Ce-substituted β-Ga2O3 (C2/m, Ce on Ga sites, Ce/(Ce+Ga) = 8.33 at.%, 3.2×10²¹ cm⁻³), periodic array of neutral dopants, site beside 6 O, at the undoped r2SCAN lattice, no spin-orbit coupling / HSE06 on r2SCAN geometries (remark: not checked against measurements; the valence band edge is ill-defined) / calculated mean energy of the in-gap dopant band (minority spin, VBM = 0): 0.06 eV / calculated lowest energy of the in-gap impurity band in the minority-spin channel with respect to the valence band edge: 0.01 eV / calculated upper limit of the minority-spin band of impurity gap states above the valence-band maximum (VBM): 0.11 eV / minority-spin (↓) in-gap IB filling: 100 % / Ce contribution to the minority-spin impurity band in the band gap: 8 % / contribution of the atoms neighboring Ce to the minority-spin in-gap impurity band: 54 %
N-substituted 3C-SiC (F-43m) at a doping level of 1.8×10²¹ atoms/cm³ (3.7% of Si lattice positions), periodic array of neutral dopants, at the undoped r2SCAN lattice, site symmetry 3m, no spin-orbit coupling / HSE06 on r2SCAN geometries (remark: not checked against measurements; the valence band edge is ill-defined) / calculated mean energy of the in-gap dopant band (minority spin, VBM = 0): 0.35 eV / calculated lowest energy of the in-gap impurity band in the minority-spin channel with respect to the valence band edge: -0.32 eV / calculated upper limit of the minority-spin band of impurity gap states above the valence-band maximum (VBM): 0.74 eV / minority-spin (↓) in-gap IB filling: 100 % / N contribution to the minority-spin impurity band in the band gap: 19 % / contribution of the atoms neighboring N to the minority-spin in-gap impurity band: 24 %